Simulation summary

With PBE+D3(BJ), we obtain for S4SnV [P2/m, no. 10] (+0.75% biaxial strain in the (100) plane) (remark: not the ground state) a d_max from V to its first coordination shell of 2.398 Å and a strain component in the direction normal to (100) of -0.727 %.
Calculations on O5TaV [Pm, no. 6] (at 5 GPa) with DFT (PBE) yield a d_max from V to its first coordination shell of 1.669 Å and a change in cell volume of -6.025 %.
Calculations on NbS8VW2 [Pmm2, no. 25] with PBE+D3(BJ) yield a d_max from V to its first coordination shell of 2.363 Å.
With PBE+D3(BJ), we obtain for Se4SnV [P2/m, no. 10] (+2.4% uniaxial strain along [001]) a d_max from V to its first coordination shell of 2.519 Å and a mean ε_trans of -0.872 %.